the reaction Ti(CH3)Cl3* → Ti(CH2)Cl3* + H* on Si-terminated C54-TiSi2(111) precovered with 10.3 Cl per nm², 1.36 nm² cell by harmonic transition-state theory on r²SCAN+rVV10//rev-vdW-DF2 (remark: the same calculation in rev-vdW-DF2 missed its lab check on clean surfaces' barriers; the surface itself rearranges; the layer rearranges into a lower form than its reference; it may split as it lands; the layer has a lower arrangement that the search missed; counts from the reactant's rearranged layer; the top may be too high, as its layer is in a higher form than the reactant's; may include a further rebuilding of the surface; may be too fast, as any rise to the separated fragments isn't counted) → log₁₀ of the forward rate constant kf (s⁻¹) at 200 °C -8.8, log₁₀ of the forward rate constant kf (s⁻¹) at 300 °C -5.3, log₁₀ of the forward rate constant kf (s⁻¹) at 400 °C -2.8
reaction Al(CH3CH(CH2)CH3)3Cl* + Ni(tmeda)Cl* → Ni(CH3CH(CH2)CH3)(tmeda)Cl* + Al(CH3CH(CH2)CH3)2Cl* on Al-terminated NiAl(100), tmeda: tetramethylethylenediamine by harmonic transition-state theory on r²SCAN+rVV10//rev-vdW-DF2 (remark: the same calculation in rev-vdW-DF2 missed its lab check on barriers; close to its periodic image, so may depend on the cell's size; only an estimate, as no saddle converged) → log10 of the site-normalized forward rate constant in s⁻¹ at unit coverages, 200 °C -19.9, log10 of the site-normalized forward rate constant in s⁻¹ at unit coverages, 300 °C -14.2, log10 of the site-normalized forward rate constant in s⁻¹ at unit coverages, 400 °C -10.2, log10 of the reverse reaction rate per site in s⁻¹ at unit coverages and 300 °C 4.8
conversion of the ring species cyclo[CH2CH2CH2CH2CH2CH]* to cyclo[CH2CH2CH2CH2CHCH]* with release of H* onto Ir(100) by harmonic transition-state theory on rev-vdW-DF2 (remark: this method missed its lab check on barriers) → log₁₀ of the forward rate constant kf (s⁻¹) at 200 °C 9.9, log₁₀ of the forward rate constant kf (s⁻¹) at 300 °C 10.4, log₁₀ of the forward rate constant kf (s⁻¹) at 400 °C 10.8, log10 of the reverse reaction rate per site in s⁻¹ at unit coverages and 300 °C 4.5
MoO2Br2* → MoOBr2* + O* on Mo(321) with 10.8 × 10¹⁴ O atoms/cm² present beforehand, supercell area of 1.11 nm² by harmonic transition-state theory on RPBE//rev-vdW-DF2 (remark: the layer rearranges into a higher form than its reference, and a lower one may exist; the barrier may be too high, as the path starts above the reactants' lowest state; the saddle has no imaginary mode on a rigid slab; the surface itself rearranges; may be too fast, as any rise to the separated fragments isn't counted) → log₁₀ of the forward rate constant kf (s⁻¹) at 200 °C 3.2, log₁₀ of the forward rate constant kf (s⁻¹) at 300 °C 4.8, log₁₀ of the forward rate constant kf (s⁻¹) at 400 °C 5.9
reaction Rh(acac)(cod)* → Rh(cod)* + acac* on Rh(100), acac: acetylacetonate, cod: 1,5-cyclooctadiene by harmonic transition-state theory on optB88-vdW//rev-vdW-DF2 (remark: the same calculation in rev-vdW-DF2 missed its lab check on barriers) → log₁₀ of the forward rate constant kf (s⁻¹) at 200 °C 8.6, log₁₀ of the forward rate constant kf (s⁻¹) at 300 °C 9.5, log₁₀ of the forward rate constant kf (s⁻¹) at 400 °C 10.1, log10 of the reverse reaction rate per site in s⁻¹ at unit coverages and 300 °C 5.9, log10 of the reaction probability per gas-surface collision at 300 °C 0.0
reaction Al(CH3CH(CH2)CH3)2Cl* → Al(CH3CH(CH2)CH3)2* + Cl* on Al/Cu-terminated θ-CuAl2(101) by harmonic transition-state theory on optB88-vdW//rev-vdW-DF2 (remark: the same calculation in rev-vdW-DF2 missed its lab check on barriers) → log₁₀ of the forward rate constant kf (s⁻¹) at 200 °C 12.4, log₁₀ of the forward rate constant kf (s⁻¹) at 300 °C 12.5, log₁₀ of the forward rate constant kf (s⁻¹) at 400 °C 12.5, log10 of the reverse reaction rate per site in s⁻¹ at unit coverages and 300 °C 12.3, log10 of the reaction probability per gas-surface collision at 300 °C 0.0
elementary step Al(CH3)2(ads) + ZrBr4(ads) → Al(CH3)2Br(ads) + ZrBr3(ads) on Al-terminated D0_23 ZrAl3(110) by harmonic transition-state theory on r²SCAN+rVV10//rev-vdW-DF2 (remark: the same calculation in rev-vdW-DF2 missed its lab check on barriers) → log10 of the site-normalized forward rate constant in s⁻¹ at unit coverages, 200 °C 4.9, log10 of the site-normalized forward rate constant in s⁻¹ at unit coverages, 300 °C 6.2, log10 of the site-normalized forward rate constant in s⁻¹ at unit coverages, 400 °C 7.1, log10 of the reverse reaction rate per site in s⁻¹ at unit coverages and 300 °C 9.6
Co(CO)3(NO)* → Co(CO)2(NO)* + CO* step on a mixed Co/Si-terminated CoSi(100) slab carrying 12.8 co-adsorbed H per nm², supercell area of 1.17 nm² by harmonic transition-state theory on RPBE//rev-vdW-DF2 (remark: the layer rearranges into a higher form than its reference, and a lower one may exist; an adsorbed state may be short-lived; it may split as it lands; the barrier may be far too high, as the top wasn't joined to the reactant; no saddle, as the path falls straight to the products; may be too fast, as any rise to the separated fragments isn't counted; the reactant is unbound in this method, so this means little) → log₁₀ of the forward rate constant kf (s⁻¹) at 200 °C 10.1, log₁₀ of the forward rate constant kf (s⁻¹) at 300 °C 10.5, log₁₀ of the forward rate constant kf (s⁻¹) at 400 °C 10.8
reaction Ti(cyclo[CCHCHCHCH])(CH3)2(Cp)* → Ti(CH3)2(Cp)* + cyclo[CCHCHCHCH]* on Si-terminated TiSi(210) (axes b < c < a) by harmonic transition-state theory on rev-vdW-DF2 (remark: this method missed its lab check on barriers; an adsorbate's ring lies on the surface, and has nearly left its metal) → log₁₀ of the forward rate constant kf (s⁻¹) at 200 °C 2.5, log₁₀ of the forward rate constant kf (s⁻¹) at 300 °C 4.2, log₁₀ of the forward rate constant kf (s⁻¹) at 400 °C 5.3
SiH3Cl(ads) → SiH2Cl(ads) + H(ads) on Si-terminated CoSi2(111), iPr-amd-precovered at 1.3 nm⁻², 1.49 nm² cell, iPr-amd: N,N'-diisopropylacetamidinate by harmonic transition-state theory on r²SCAN+rVV10//rev-vdW-DF2 (remark: the same calculation in rev-vdW-DF2 missed its lab check on clean surfaces' barriers; DFT didn't follow the whole path) → log₁₀ of the forward rate constant kf (s⁻¹) at 200 °C 8.7, log₁₀ of the forward rate constant kf (s⁻¹) at 300 °C 9.2, log₁₀ of the forward rate constant kf (s⁻¹) at 400 °C 9.6, log10 of the reverse reaction rate per site in s⁻¹ at unit coverages and 300 °C -1.5
the reaction TaBr5* + Al* → TaBr4* + AlBr* on Al-terminated Al3Ta(110) precovered with 17.2 Al per nm², 1.4 nm² cell by harmonic transition-state theory on rev-vdW-DF2 (remark: this method missed its lab check on clean surfaces' barriers; the saddle has no imaginary mode on a rigid slab; may be too fast, as any rise to the separated fragments isn't counted) → log10 of the site-normalized forward rate constant in s⁻¹ at unit coverages, 200 °C 9.6, log10 of the site-normalized forward rate constant in s⁻¹ at unit coverages, 300 °C 10.0, log10 of the site-normalized forward rate constant in s⁻¹ at unit coverages, 400 °C 10.3
I abstraction from adsorbed SiI3N(C(CH3)(NCH3))(CH3), giving SiI2N(C(CH3)(NCH3))(CH3)* and I*, on Ni/Si-terminated NiSi(010) (axes b < a < c) by harmonic transition-state theory on RPBE//rev-vdW-DF2 (remark: a lower, chelated state may have been missed; may include a sideways shift of the top layer, which this method favours) → log₁₀ of the forward rate constant kf (s⁻¹) at 200 °C 7.2, log₁₀ of the forward rate constant kf (s⁻¹) at 300 °C 8.2, log₁₀ of the forward rate constant kf (s⁻¹) at 400 °C 8.9